Simulation summary

crystal, symmetry, system, functional, remark, highest phonon wavenumber at q = 0 (without LO–TO splitting) [cm^-1]
AgGa2S3I, Cm, -, PBEsol, without LO-TO splitting, 367
In2AlF6, C2/m, -, SevenNet-0 (machine-learned potential), without LO-TO splitting, 512
Fe4IrCd5 intermetallic, P4/mmm, -, SevenNet-l3i5 (machine-learned potential), without LO-TO splitting, 208
MoNb6Au, Amm2, -, PET-MAD-S 1.6 (machine-learned potential), without LO-TO splitting, 232
MgZr4In5 intermetallic, P4/mmm, -, PBEsol, without LO-TO splitting, 200
Al2B4SbAs5, Cm, -, SevenNet-l3i5 (machine-learned potential), without LO-TO splitting, 682
PdNiIn4 intermetallic, P4/mmm, -, PET-OMat-S (machine-learned potential), without LO-TO splitting, 171
OsFeNi4, Pmmm, -, MACE-MPA-0 (machine-learned potential), without LO-TO splitting, 234
C8H32B6CrO2, P21/c, under 6 GPa, r2SCAN+rVV10, not the ground state; without LO-TO splitting, 3196
palladium silver antimonide Pd3Ag2Sb, Cmmm, -, PBEsol, doubtful: it relaxed to a cell whose proportions differ from the given one's by over 8%; without LO-TO splitting, 188
MnRh2SO8, P2/m, -, MACE-MPA-0 (machine-learned potential), without LO-TO splitting, 673
LaGa2 intermetallic, P6/mmm, "+2% [1-100] uniaxial strain, lateral dimensions fixed", PET-OMat-S (machine-learned potential), without LO-TO splitting, 226